Computed values

crystal & space group & case & measured & method & remark & ionization potential [eV] \\
\hline
CuS$_{2}$Sb & C2/c & (110) surface plane, 4.9 Å thick layer & CuS2Sb (Pnma): ionisation energy = 4.98 eV (XPS) & PBEsol & - & 4.95 \\
chalcopyrite Sb$_{2}$SiZn & - & (110) surface plane, 8.5 Å thick layer & - & LDA & - & 4.84 \\
In5GaP6 & C2 & (100) surface, 18.5 Å film & - & LDA & - & 5.21 \\
O$_{6}$Ta$_{2}$Zn & Imm2 & (100) surface plane, 5.6 Å thick layer & - & HSE06 & - & 7.87 \\
Ca$_{2}$CdO$_{3}$ & Immm & (001) surface plane, 15.0 Å thick layer & - & r2SCAN & - & 3.49 \\
TiSnPtS6 & Cm & sheet, 2 layers & - & OFR2 & doubtful & 6.07 \\
SrInAlGe2 & P3m1 & (11-20) surface, 4.4 Å film & - & optB88-vdW & - & 4.19 \\
Ba4BiI5 & Immm & (100) surface, 10.3 Å film & - & r2SCAN & - & 3.27 \\
Cd$_{2}$HgS$_{2}$Se & Imm2 & (010) surface plane, 6.3 Å thick layer & - & r2SCAN & - & 5.77 \\
Ag$_{2}$Cl$_{6}$Zr & R$\bar{3}$ & (0001) surface plane, 5.8 Å thick layer & - & PBEsol & - & 6.78 \\
CoCuH$_{6}$K$_{2}$ & - & (11$\bar{2}$0) slab, thickness ≈ 11 Å, indices referred to the ordered cell, F substituted for the outermost H & - & r2SCAN & - & 4.53 \\
double perovskite Ca$_{2}$FeO$_{6}$Os & - & (010) surface plane, 5.5 Å thick layer & - & PBEsol & doubtful & 4.25 \\
Br$_{2}$Cl$_{2}$Cs$_{2}$Pb & I4/mmm & (100) surface plane, 11.2 Å thick layer & - & LDA & - & 5.58 \\
Ag$_{2}$GeMgSe$_{4}$ & I$\bar{4}$ & (100) surface plane, 8.9 Å thick layer & - & r2SCAN & - & 6.03 \\
GaAl4As2Sb3 & Cm & (010) surface, 4.2 Å film & - & LDA & - & 5.34 \\
Ca$_{5}$O$_{6}$Zn & C2/m & (010) surface plane, 5.0 Å thick layer & - & vdW-DF3-opt2 & - & 3.33 \\